Within r2SCAN+rVV10, the reaction SiH3CH3(g) → SiH2CH3* + H* (dissociative adsorption) at the two atoms of one dimer (bare Si and bare Si) on bare Si(001)-(2×1) surface, biaxial strain −1.5% (2.29 nm² supercell) (remark: not checked against measurements) is found to have an adsorption energy before reaction (negative if bound) of -0.58 eV and a reaction energy (from the separated reactants to the product) of -2.32 eV. The reaction O-SiMe3* + BCl3 → O-BCl2* + SiMe3Cl (inhibitor's displacement; following O-H* + SiMe3(NMe2) → O-SiMe3* + HNMe2; the grafted Si is bonded to one O of the surface) on OH-terminated α-cristobalite SiO2(101), 4.9 single SiOH/nm² (1.63 nm² supercell) was studied in ωB97M-V//r2SCAN+rVV10 with a CCSD(T) cluster correction (remark: not checked against measurements), where its adsorption energy before reaction (negative if bound) equals -0.64 eV, its reaction energy (from the separated reactants to the separated products) equals -0.28 eV, its reaction energy (from the separated reactants to the adsorbed products, before desorption) equals -0.84 eV and its desorption energy of the gaseous product equals 0.56 eV. Within RPBE//r2SCAN+rVV10, the etch step (*Ge)GeCl3 + HCl(g) → *GeH + GeCl4(g) (HCl breaking the last Ge-Ge back bond; once the site has reacted with 2 HCl) on Ge(111), with one Cl on each top Ge atom (1.25 nm² cell) (remark: not checked against measurements; includes the strain of a crowded layer) is found to have an adsorption energy before reaction (negative if bound) of 0.07 eV. Within HSE06-D3(BJ)//r2SCAN+rVV10, the etch step (*Ge)Si(OH)3 + H2O(g) → *GeH + Si(OH)4(g) (H2O breaking the last Si-Ge back bond; once the site has reacted with 2 H2O) on Si0.5Ge0.5(100)-2×1 with one H saturating the dangling bond of each dimer atom (surface Si with pre-reaction bonds to O of 1.63, 1.64 and 1.64 Å and to Ge of 2.39 Å, of which the 2.39 Å one breaks, lateral cell area 1.22 nm²) (remark: not checked against measurements; one random arrangement of the alloy) is found to have an adsorption energy before reaction (negative if bound) of -0.43 eV. The ligand transfer F* + Hhfac → hfac* + HF, which hands hfac to a top Zr atom (originally bonded to 5 F and 3 O) on m-ZrO2(-111) fluorinated to 18.0 F per nm² (1.33 nm² supercell) was studied in HSE06-D3(BJ)//r2SCAN+rVV10 (remark: not checked against measurements; the starting site has a lower form; the surface is metastable, as it has a lower form), where its adsorption energy before reaction (negative if bound) equals -0.67 eV, its reaction energy (from the separated reactants to the separated products) equals -0.14 eV and its reaction energy (from the separated reactants to the adsorbed products, before desorption) equals 0.42 eV. The ligand transfer F* + AlCl(CH3)2 → CH3* + AlFCl(CH3), which hands CH3 to a top Al atom (originally bonded to 2 O and 2 F) on surface-fluorinated α-Al2O3(0001), 10.2 F nm⁻² (1.37 nm² supercell) was studied in r2SCAN+rVV10 (remark: not checked against measurements; the starting site has a lower form), where its adsorption energy before reaction (negative if bound) equals -1.66 eV, its reaction energy (from the separated reactants to the separated products) equals -0.27 eV, its reaction energy (from the separated reactants to the adsorbed products, before desorption) equals -1.47 eV and its desorption energy of the gaseous product equals 1.19 eV. Within HSE06-D3(BJ)//r2SCAN+rVV10, the reaction C2H2(g) → C2H2* (addition to dangling bonds; one C atom bonds to the bare site) at a bare C atom at a step's edge on otherwise H-passivated 4H-SiC(0001) surface with bilayer-high steps (neighbouring C atom carrying H, lateral cell area 2.62 nm²) (remark: not checked against measurements) is found to have an adsorption energy before reaction (negative if bound) of -0.26 eV and a reaction energy (from the separated reactants to the product) of -1.12 eV. The reaction HfCp(NMe2)3 → Hf(C5H5)(NMe2)2* + NMe2* (dissociative adsorption) on uncovered monoclinic HfO2(-111) (1.31 nm² supercell) was studied in HSE06-D3(BJ)//r2SCAN+rVV10 (remark: not checked against measurements; a more strongly bound state lies off this path), where its adsorption energy before reaction (negative if bound) equals -3.03 eV. The reaction N-SiH3* + NH3 → N-SiH2(NH2)* + H2 (co-reactant's ligand exchange; following N-H* + SiH3(NiPr2) → N-SiH3* + HNiPr2; the grafted Si is bonded to one NH of the surface) on β-Si3N4(0001) with 6.0 NH2 and 6.0 NH per nm² (1.50 nm² cell) was studied in r2SCAN+rVV10 (remark: not checked against measurements), where its adsorption energy before reaction (negative if bound) equals -0.26 eV, its reaction energy (from the separated reactants to the separated products) equals -0.51 eV, its reaction energy (from the separated reactants to the adsorbed products, before desorption) equals -0.57 eV and its desorption energy of the gaseous product equals 0.06 eV. The reaction PH2C(CH3)3(g) → PHC(CH3)3* + H* (dissociative adsorption; PHC(CH3)3 goes to the Ga atom and H to the As atom) at a threefold atom at the trench's edge and the dimer atom that it bears (bare Ga and bare As) on clean GaAs(001) beta2(2x4) (2.55 nm² supercell) was studied in ωB97M-V//r2SCAN+rVV10 (remark: not checked against measurements), where its adsorption energy before reaction (negative if bound) equals -1.39 eV and its reaction energy (from the separated reactants to the product) equals -0.79 eV. The ligand transfer F* + BCl3 → Cl* + BFCl2, which hands Cl to a top In atom (originally bonded to 6 F) on InF3(01-12) facet (1.17 nm² supercell) was studied in HSE06-D3(BJ)//r2SCAN+rVV10 (remark: not checked against measurements), where its adsorption energy before reaction (negative if bound) equals -1.17 eV, its reaction energy (from the separated reactants to the separated products) equals -0.98 eV, its reaction energy (from the separated reactants to the adsorbed products, before desorption) equals -1.27 eV and its desorption energy of the gaseous product equals 0.28 eV.